Calculated properties

- amorphous HfO<sub>2</sub> with 6.7×10¹⁴ OH/cm², dimethylbis(methylcyclopentadienyl)hafnium adsorbed on a full inhibitor layer of acetylacetone (enol) (bound by Hacac + OH* → C5H7O2* + H2O; 3.3 per nm²), surface cell area 1.19 nm², p = 10 Pa: transition-state theory on HSE06-D3(BJ)//r2SCAN+rVV10 (remark: not checked against measurements; one patch of a glass that a learned potential made; with estimated vibrations) log10 of the equilibrium fractional coverage by the intact molecule, ignoring reactions (250 °C) -7.9
- disordered RuO<sub>2</sub> on Ru(0001) with an OH density of 3.8 nm⁻² (ruthenium native-oxide model), reaction Ru(EtCp)2 → C14H17Ru* + H* (by C-H scission; Ru(EtCp)2 = bis(ethylcyclopentadienyl)ruthenium) at a full inhibitor layer of bis(dimethylamino)dimethylsilane (bound by SiMe2(NMe2)2 + H* → SiC4H12N* + C2H7N; 1.9 per nm²), surface cell area 1.57 nm², p = 10 Pa: transition-state theory on r2SCAN+rVV10 (remark: not checked against measurements; an unconfirmed saddle; one patch of a glass that a learned potential made; the product can fall back, so it assumes a further step that takes 1 s; with estimated vibrations) log10 of the net rate per site in s⁻¹, ignoring competing reactions (150 °C) -34.9, log10 of the net rate per site in s⁻¹, ignoring competing reactions (250 °C) -31.0, log10 of the net rate per site in s⁻¹, ignoring competing reactions (350 °C) -28.4
- Cu (111), bare, tricarbonyl(trimethylenemethane)ruthenium adsorbed on a full inhibitor layer of 1-hexene (bound by BuCHCH2 → C6H11* + ½ H2; 2.7 per nm²), lateral cell area: 1.48 nm²: transition-state theory on optB88-vdW//r2SCAN+rVV10 (remark: not checked against measurements; with estimated vibrations) Arrhenius activation energy of molecular desorption (250 °C) 0.80 eV, log10 of the rate constant of molecular desorption in s⁻¹ (150 °C) 8.0, log10 of the rate constant of molecular desorption in s⁻¹ (250 °C) 9.8, log10 of the rate constant of molecular desorption in s⁻¹ (350 °C) 11.1
- W (110), bare, reaction MoO2Br2 → MoO2Br* + Br* at a full inhibitor layer of (dimethylamino)trimethylsilane (bound by SiMe3(NMe2) → SiC5H14N* + ½ H2; 2.0 per nm²), surface cell area 1.48 nm², p = 10 Pa: transition-state theory on rev-vdW-DF2//r2SCAN+rVV10 (remark: not checked against measurements; a higher saddle may lie on the way; the product can fall back, so it assumes a further step that takes 1 s; with estimated vibrations) log10 of the net rate per site in s⁻¹, ignoring competing reactions (250 °C) -2.4, log10 of the net rate per site in s⁻¹, ignoring competing reactions (400 °C) -1.7, log10 of the net rate per site in s⁻¹, ignoring competing reactions (550 °C) -1.2
- clean TiN(100), reaction MoCl5 → MoCl5* (between the inhibitors) at a full inhibitor layer of 1,2-ethanedithiol (bound by ethanedithiol → C2H5S2* + ½ H2; 3.4 per nm²), lateral cell area: 1.78 nm²: r2SCAN+rVV10 (remark: not checked against measurements; its electronic state is in doubt; the adsorbed precursor is ionized, so this holds only at about one per cell; the inhibitors move aside, over an unknown barrier; the reference layer relaxed to a lower form; the top may be a constrained point on the way into the layer) activation barrier (from the adsorbed state) 0.41 eV
- bare cubic TaN(100), distorted, reaction [C5H4N]* + MoCl5 → Cl* + [C5H4N]MoCl4* at a full inhibitor layer of pyridine (bound by pyridine → C5H4N* + ½ H2; 5.2 per nm²), 1.54 nm² cell, gas at 10 Pa: transition-state theory on optB88-vdW//r2SCAN+rVV10 (remark: not checked against measurements; a structure isn't fully relaxed; each molecule is taken to wait as the bound ion; from a constrained structure, not a true saddle; the adsorbed precursor is ionized, so this holds only at about one per cell; the final products' energy is unknown; the ideal slab's distortion is peculiar to this cell; the reference layer relaxed to a lower form; with estimated vibrations) log10 of the net rate per site in s⁻¹, ignoring competing reactions (250 °C) -39.7, log10 of the net rate per site in s⁻¹, ignoring competing reactions (400 °C) -28.5, log10 of the net rate per site in s⁻¹, ignoring competing reactions (550 °C) -21.5
- Co (0001), bare, tetrakis(dimethylamido)hafnium adsorbed on a full inhibitor layer of butanal (bound by butanal → C4H7O* + ½ H2; 6.1 per nm²), less one molecule per cell,, lateral cell area: 1.47 nm²: r2SCAN+rVV10 (remark: the reference layer relaxed to a lower form) shortest distance from the molecule's H to an inhibitor's C 2.75 Å, height of the precursor's Hf above the undisturbed layer's top heavy atom 3.6 Å, net Bader charge of the adsorbed molecule 0.01 e
- bare Mo(110), reaction [C8H17S]* + MoO2Cl2 → Cl* + [C8H17S]MoO2Cl at a full inhibitor layer of 1-octanethiol (bound by OctSH → C8H17S* + ½ H2; 5.9 per nm²), less one molecule per cell,, 1.54 nm² cell, gas at 10 Pa: transition-state theory on rev-vdW-DF2//r2SCAN+rVV10 (remark: not checked against measurements; from a constrained structure, not a true saddle; the reference layer relaxed to a lower form; the top may be a constrained point on the way into the layer; with estimated vibrations) log10 of the rate constant of the reaction from the adsorbed state in s⁻¹ (400 °C) 6.3
- Ru(0001) precovered with one monolayer of H in threefold fcc hollows, reaction MoOCl4 → MoCl4* + O*, lateral cell area: 1.01 nm²: r2SCAN+rVV10 (remark: not checked against measurements) reaction energy (from the separated reactants to the adsorbed products, with the surface annealed) 0.14 eV
- amorphous MoO<sub>3</sub>, OH coverage 4.1 nm⁻² (native MoOx model), reaction Ru(tmm)(CO)3 → Ru(tmm)(CO)2* + CO (Ru(tmm)(CO)3 = tricarbonyl(trimethylenemethane)ruthenium) at a full inhibitor layer of butylphosphonic acid (bound by BuPO3H2 + OH* → PC4H10O3* + H2O; 3.4 per nm²), less one molecule per cell,, surface cell area 1.46 nm², p = 10 Pa: transition-state theory on optB88-vdW//r2SCAN+rVV10 (remark: not checked against measurements; a structure isn't fully relaxed; from a constrained structure, not a true saddle; one patch of a glass that a learned potential made; the reference layer relaxed to a lower form; with estimated vibrations) log10 of the net rate per site in s⁻¹, ignoring competing reactions (150 °C) -16.7, log10 of the net rate per site in s⁻¹, ignoring competing reactions (250 °C) -13.4, log10 of the net rate per site in s⁻¹, ignoring competing reactions (350 °C) -11.2
- amorphous SiO<sub>2</sub> with 4.1×10¹⁴ OH/cm², reaction [C6H5O]* + MoCl5 → Cl* + [C6H5O]MoCl4 at a full inhibitor layer of phenol (bound by phenol + OH* → C6H5O* + H2O; 4.1 per nm²), less one molecule per cell,, lateral cell area: 1.45 nm²: r2SCAN+rVV10 (remark: not checked against measurements; an unconfirmed saddle; one patch of a glass that a learned potential made; the slab has a lower form) transition-state energy (relative to the separated reactants) 0.73 eV, activation barrier (from the adsorbed state) 1.47 eV
- β-Si3N4(0001) with 6.0 Cl and 6.0 NH per nm², reaction Ru(dmbd)(CO)3 → Ru(dmbd)(CO)2* + CO (Ru(dmbd)(CO)3 = tricarbonyl(2,3-dimethylbutadiene)ruthenium), 1.50 nm² cell: HSE06-D3(BJ)//r2SCAN+rVV10 (remark: not checked against measurements) reaction energy (from the separated reactants to the adsorbed products) 0.94 eV, reaction energy (from the separated reactants to the separated products) 1.06 eV, desorption energy of the gaseous product 0.12 eV
- bare C54-phase TiSi<sub>2</sub>(001), reaction C2H5O* → C2H4O + H* at a full inhibitor layer of ethanol (bound by EtOH → C2H5O* + H*; 5.1 per nm²), lateral cell area: 1.57 nm²: r2SCAN+rVV10 (remark: this method missed its lab check on layers' densities and losses; the slab has a lower form) reaction energy (to the adsorbed products) 1.56 eV, reaction energy (to the separated products) 2.40 eV, desorption energy of the gaseous product 0.83 eV